Computed values

| Compound | Space group | Theory | Average volume per atom [Å3/atom] |
|---|---|---|---|
| NaZn4P3 | C2/m | PBEsol | 18.1 |
| tetragonal MnCuFe8Pd4Ni2 | I4/mmm, no. 139 | PET-OMat-S (machine-learned potential) | 12.7 |
| MnNi3Ga | C2/c | PET-OMat-S (machine-learned potential) | 11.7 |
| tetragonal NaBaAgSnSe4 | I-4, no. 82 | PET-MAD-S 1.6 (machine-learned potential) | 29.2 |
| tetragonal TiNbSb | I4mm, no. 107 | PBEsol | 18.0 |
| tetragonal SrCuRhSb2 | P4/nmm, no. 129 | PET-OMAD-S (machine-learned potential) | 21.8 |
| monoclinic Tl2HSBr | P21/m, no. 11 | PBEsol | 25.3 |
| tetragonal Hf3ZrRh2 | P4/mmm, no. 123 | r2SCAN | 18.9 |
| CuZn2Al | I4/mmm | PET-OMAD-S (machine-learned potential) | 13.5 |
| Cu4Al3 | R3 | r²SCAN+SOC | 12.8 |
| monoclinic Ga6NSb2PAs2 | Pm, no. 6 | PET-OMAD-S (machine-learned potential) | 21.9 |
| orthorhombic Ba2LaAcO4I2 | Amm2, no. 38 | optPBE-vdW | 27.1 |